Simulation summary

Within PET-OMat-S (machine-learned potential), the (0 1 0) surface of ordered Zr$_{1.5}$Ti$_{0.5}$N in Amm2 (11.5 Å thick film) is found to have a surface energy of 1.9 J/m². The (0 1 0) surface of MnNbP in Pnma (5.4 Å thick film) was studied in CHGNet 0.3.0 (machine-learned potential), where its surface energy equals 1.2 J/m². Within DFT (PBE), the (11$\bar{2}$0) surface of 15R-SZn in R3m (5.8 Å thick film) is found to have a surface energy of 0.4 J/m². Within DFT (PBEsol), the (0001) surface of ilmenite CdO$_3$Sn (10.0 Å thick film) is found to have a surface energy of 0.6 J/m². The (001) surface of delta′-Ti2N in I41/amd (6.6 Å film) was studied in DFT (PBEsol), where its surface energy equals 2.1 J/m². Within DFT (PBEsol), the (11$\bar{2}$0) surface of PdSeTe in P3m1 (9.9 Å thick film) (remark: doubtful: it includes the strain energy of another functional's geometry) is found to have a surface energy of 0.7 J/m². Within DFT (r2SCAN), the (11$\bar{2}$0) surface of B$_3$InP$_2$Sb$_2$ in R3m (9.3 Å thick film) is found to have a surface energy of 0.6 J/m². Within DFT (PBEsol), the (11-20) surface of CuAgBr2 in R3m (6.1 Å film) is found to have a surface energy of 0.0 J/m². Within PBE+D3(BJ), the (1 1 0) surface of CsCl-type AuMg (18.4 Å thick film) (remark: doubtful: it includes the strain energy of another functional's geometry) is found to have a surface energy of 1.4 J/m². The (11$\bar{2}$0) surface of ordered AlAs$_{0.2}$Sb$_{0.8}$ in R3m (8.6 Å thick film) was studied in PBE+D3(BJ) (remark: doubtful: it includes the strain energy of another functional's geometry), where its surface energy equals 0.8 J/m². Within BKS (force field), the (1 0 1) surface of stishovite (O$_2$Si) (9.0 Å thick film) is found to have a surface energy of 3.7 J/m². In experiments on O2Si (phase not stated), the mean surface energy is 0.3 J/m². The (1 1 0) surface of L10 AuCu in P4/mmm (12.1 Å thick film) was studied in WC (remark: doubtful: it includes the strain energy of another functional's geometry), where its surface energy equals 1.4 J/m².